Computed values

With the study of doping limits (r2SCAN+rVV10, against HSE06's band edges), we obtain for Ga2SbAs [No. 122] a lowest Fermi level attainable by p-type doping, referenced to the VBM of -0.88 eV and an n-type doping limit below the conduction band minimum of -0.20 eV. Calculations on threefold-coordinated oxygen vacancy adjacent to Sn and Sr in HfO2 at Δμ(O) = −3 eV with HSE06 hybrid DFT yield an optical trap energy of the first electron of 3.58 eV and an E_binding of 2.71 eV. With r2SCAN+rVV10, we obtain for the (111) surface of ThNi [Cmcm] a WF of 3.17 eV. Calculations on CaPoO3 [R-3] with r2SCAN meta-GGA yield an atomic volume of 15.4 Å3/atom. Calculations on Al2CaSi2 [No. 164] with r2SCAN meta-GGA yield an E_f of -0.35 eV atom⁻¹. Calculations on LuSc(PO4)2 [I-4m2] with HSE06 hybrid DFT yield a calculated energy gap of 6.44 eV. Calculations on InF3 [No. 167] with r2SCAN+rVV10 yield a splitting between the top two valence bands at the VBM of 0.00 eV, a minimum splitting between the top two valence bands near the VBM of 0.00 eV, a splitting between the spin-up and spin-down conduction band minima of 0.00 eV and a magnitude of the exchange splitting of the valence band edge of 0.00 eV. With r2SCAN+U, scaled to measurement, we obtain for Cd2B2O5 [No. 2] a Mn²⁺ emission energy (r2SCAN+U) of 1.99 eV. Calculations on InSm6Tl7Se14 [No. 148] with HSE06 hybrid DFT (remark: 4f levels left out) yield a calculated Eg (with SOC) of 0.98 eV. Calculations on a Bi2CuLa(001) slab [No. 129] with RPBE yield a hydrogen adsorption energy calculated with the RPBE functional of 0.15 eV, a RPBE adsorption energy of CH3 of 0.93 eV and a relative adsorption energy Ead(H) − Ead(CH3) at the RPBE level of -0.77 eV. Calculations on Tm2Cu2In [P4/mbm] with r2SCAN meta-GGA (remark: 4f moments left out) yield a net spin moment of 0.00 Bohr magnetons per atom. With HSE06 hybrid DFT, we obtain for AlNaTe2 [No. 140] a calculated energy gap of 2.02 eV. Measurements on Al2BeO4 (Pnma) find a formation enthalpy of -549.4 kcal/mol, or -3.403 eV/atom (298 K). With r2SCAN meta-GGA, we obtain for Al2BeO4 [No. 164] an E_f of -3.17 eV atom⁻¹. Calculations on Rb2GeTeO6 [No. 146] with HSE06 hybrid DFT yield a calculated lowest direct bandgap of 4.76 eV. With HSE06 with charge correction, we obtain for the Ba–O pair defect (host: Ga17In19N36, thickness: 10 nm) a trap energy ET − EV of 0.6772 eV. With r2SCAN meta-GGA, we obtain for La2YGaO6 [Cmc21] a volumetric mass density of 5.91 g cm⁻³, an energy relative to the most stable decomposition products of 18 meV atom⁻¹ and an atomisation energy per atom of 6.55 eV atom⁻¹.